Computed values

[transition-state theory on r2SCAN+rVV10] amorphous Al2O3 with 7.2 OH per 100 Å² of surface, reaction Mo(CO)6 → Mo(CO)5* + CO at a full inhibitor layer of iodoethane (bound by EtI + H* → C2H5* + HI; 4.5 per nm²), less one molecule per cell,, 1.11 nm² cell, gas at 10 Pa (remark: not checked against measurements; an unconfirmed saddle; one patch of a glass that a learned potential made; the separated products may be too high; the slab has a lower form; with estimated vibrations): log10(net TOF / s⁻¹) at 150 °C, without competing reactions = -10.2, log10(net TOF / s⁻¹) at 250 °C, without competing reactions = -8.3, log10(net TOF / s⁻¹) at 350 °C, without competing reactions = -7.0
[transition-state theory on r2SCAN+rVV10] amorphous Si3N4 with 4.3 NH2 and 4.3 NH per 100 Å² of surface, reaction CH3O3S* + H* → MeSO3H at a full inhibitor layer of methanesulfonic acid (bound by MeSO3H + NH2* → CH3SO3* + NH3; 3.4 per nm²), 1.16 nm² cell (remark: this method missed its lab check on layers' densities and losses; a lower path may exist; its edge-sharing tetrahedra may be unusually reactive; one patch of a glass that a learned potential made; the loss may only thin the layer; the slab has a lower form): log10(net TOF / s⁻¹) at 150 °C, without competing reactions = -32.0, log10(net TOF / s⁻¹) at 250 °C, without competing reactions = -22.4, log10(net TOF / s⁻¹) at 350 °C, without competing reactions = -15.9, log10(net TOF / s⁻¹) at 450 °C, without competing reactions = -11.2
[transition-state theory on ωB97M-V//r2SCAN+rVV10] amorphous HfO2 with 6.7 OH per 100 Å² of surface, reaction [C5H13O2Si]* + HfCp(NMe2)3 → NMe2* + [C5H13O2Si]Hf(C5H5)(NMe2)2* (HfCp(NMe2)3 = (cyclopentadienyl)tris(dimethylamido)hafnium) at a full inhibitor layer of trimethoxy(propyl)silane (bound by Si(nPr)(OMe)3 + H* → SiC5H13O2* + CH4O; 2.5 per nm²), 1.19 nm² cell, gas at 10 Pa (remark: not checked against measurements; from a constrained structure, not a true saddle; one patch of a glass that a learned potential made; the final products' energy is unknown; with estimated vibrations): log10(net TOF / s⁻¹) at 150 °C, without competing reactions = -31.1, log10(net TOF / s⁻¹) at 250 °C, without competing reactions = -26.5, log10(net TOF / s⁻¹) at 350 °C, without competing reactions = -23.4
[transition-state theory on r2SCAN+rVV10] bare Cu(111), reaction Ru(chd)(CO)3 → Ru(chd)(CO)2* + CO* (Ru(chd)(CO)3 = tricarbonyl(1,3-cyclohexadiene)ruthenium), 0.88 nm² cell, gas at 10 Pa (remark: this method missed its lab check on sticking probabilities; a lower, reacted state exists; the product can fall back, so it assumes a further step that takes 1 s; with estimated vibrations): log10(net TOF / s⁻¹) at 150 °C, without competing reactions = 4.2, log10(net TOF / s⁻¹) at 250 °C, without competing reactions = 3.9, log10(net TOF / s⁻¹) at 350 °C, without competing reactions = 1.6, log10(net TOF / s⁻¹) at 450 °C, without competing reactions = -0.3
[transition-state theory on rev-vdW-DF2//r2SCAN+rVV10] bare tungsten(110), reaction MoOCl4 → MoOCl3* + Cl*, 1.13 nm² cell, gas at 10 Pa (remark: this method missed its lab check on sticking probabilities; an upper limit; no saddle was found): log10(net TOF / s⁻¹) at 150 °C, without competing reactions = 4.2, log10(net TOF / s⁻¹) at 250 °C, without competing reactions = 4.2, log10(net TOF / s⁻¹) at 350 °C, without competing reactions = 4.1, log10(net TOF / s⁻¹) at 450 °C, without competing reactions = 4.1
[transition-state theory on optB88-vdW//r2SCAN+rVV10] methylated amorphous SiO2 with 2.8 × 10¹⁴ Si-CH3/cm² and 1.4 × 10¹⁴ OH/cm² (SiOCH model), reaction O-H* + HfCl4 → O-HfCl3* + HCl at a full inhibitor layer of (dimethylamino)trimethylsilane (bound by SiMe3(NMe2) + H* → SiC3H9* + C2H7N; 0.7 per nm²), 1.45 nm² cell, gas at 10 Pa (remark: not checked against measurements; one patch of a glass that a learned potential made; the slab may have a lower form; with estimated vibrations): log10(net TOF / s⁻¹) at 150 °C, without competing reactions = -0.4, log10(net TOF / s⁻¹) at 250 °C, without competing reactions = -0.3, log10(net TOF / s⁻¹) at 350 °C, without competing reactions = -0.2
[transition-state theory on rev-vdW-DF2//r2SCAN+rVV10] bare Mo(110), reaction Hf(NMe2)4 → Hf(NMe2)3* + NMe2* (Hf(NMe2)4 = tetrakis(dimethylamido)hafnium) at a full inhibitor layer of ethanol (bound by EtOH → C2H5O* + ½ H2; 5.9 per nm²), less one molecule per cell,, 1.54 nm² cell, gas at 10 Pa (remark: not checked against measurements; a product has no bond to the surface, and might desorb; the inhibitors move aside, over an unknown barrier; the product can fall back, so it assumes a further step that takes 1 s; the reference layer relaxed to a lower form; with estimated vibrations): log10(net TOF / s⁻¹) at 150 °C, without competing reactions = -34.9, log10(net TOF / s⁻¹) at 250 °C, without competing reactions = -31.9, log10(net TOF / s⁻¹) at 350 °C, without competing reactions = -29.8
[transition-state theory on optB88-vdW//r2SCAN+rVV10] bare TiN(100) slab, reaction Ru(dmbd)(CO)3 → Ru(dmbd)(CO)2* + CO* (Ru(dmbd)(CO)3 = tricarbonyl(2,3-dimethylbutadiene)ruthenium) at a full inhibitor layer of aniline (bound by aniline → C6H6N* + ½ H2; 4.5 per nm²), 1.78 nm² cell, gas at 10 Pa (remark: not checked against measurements; from a constrained structure, not a true saddle; its electronic state is in doubt; the final products' energy is unknown; the inhibitors move aside, over an unknown barrier; with estimated vibrations): log10(net TOF / s⁻¹) at 150 °C, without competing reactions = -43.7, log10(net TOF / s⁻¹) at 250 °C, without competing reactions = -35.9, log10(net TOF / s⁻¹) at 350 °C, without competing reactions = -30.5
[transition-state theory on HSE06-D3(BJ)//r2SCAN+rVV10] amorphous MoO3 with 4.1 OH per nm² (a model of molybdenum's native oxide), carrying the product of O-H* + MoO2Cl2 → O-MoO2Cl* + HCl, reaction MoO2Cl* + H2 → (MoO2Cl·H2)* (with its H-H bond parted), 1.46 nm² cell, gas at 10 Pa (remark: not checked against measurements; a structure isn't fully relaxed; one patch of a glass that a learned potential made; the path was followed in a higher electronic state; the precursor's own reaction is doubtful; with estimated vibrations): log10(net TOF / s⁻¹) at 150 °C, without competing reactions = -17.8, log10(net TOF / s⁻¹) at 250 °C, without competing reactions = -14.0, log10(net TOF / s⁻¹) at 350 °C, without competing reactions = -11.3, log10(net TOF / s⁻¹) at 450 °C, without competing reactions = -9.4
[transition-state theory on ωB97M-V//r2SCAN+rVV10] H-capped germanium (100)-(2×1) surface, one H on each atom of the dimers, reaction Ge-H* + Ge2H6 → Ge-GeH2(GeH3)* + H2, 1.28 nm² cell, gas at 10 Pa (remark: r2SCAN+rVV10 missed its lab check on sticking probabilities; a lower path may exist): log10(net TOF / s⁻¹) at 150 °C, without competing reactions = -20.2, log10(net TOF / s⁻¹) at 250 °C, without competing reactions = -16.3, log10(net TOF / s⁻¹) at 350 °C, without competing reactions = -13.6, log10(net TOF / s⁻¹) at 450 °C, without competing reactions = -11.6
[transition-state theory on rev-vdW-DF2//r2SCAN+rVV10] bare ruthenium(0001), reaction Ru(tmm)(CO)3 → C7H5O3Ru* + H* (by C-H scission; Ru(tmm)(CO)3 = tricarbonyl(trimethylenemethane)ruthenium), 1.01 nm² cell, gas at 10 Pa (remark: this method missed its lab check on sticking probabilities; assumes that the H is carried off; the adsorbed molecule has a nearly broken bond; with estimated vibrations): log10(net TOF / s⁻¹) at 150 °C, without competing reactions = 4.2, log10(net TOF / s⁻¹) at 250 °C, without competing reactions = 4.2, log10(net TOF / s⁻¹) at 350 °C, without competing reactions = 4.1, log10(net TOF / s⁻¹) at 450 °C, without competing reactions = 4.1
[transition-state theory on HSE06-D3(BJ)//r2SCAN+rVV10] amorphous TiO2 with 4.1 OH per 100 Å² of surface, reaction C2H5O* + H2 → EtOH + H* at a full inhibitor layer of ethanol (bound by EtOH + OH* → C2H5O* + H2O; 4.1 per nm²), 1.46 nm² cell, gas at 10 Pa (remark: r2SCAN+rVV10 missed its lab check on layers' densities and losses; one patch of a glass that a learned potential made; the loss may only thin the layer): log10(net TOF / s⁻¹) at 150 °C, without competing reactions = -12.9, log10(net TOF / s⁻¹) at 250 °C, without competing reactions = -10.0, log10(net TOF / s⁻¹) at 350 °C, without competing reactions = -8.0, log10(net TOF / s⁻¹) at 450 °C, without competing reactions = -6.6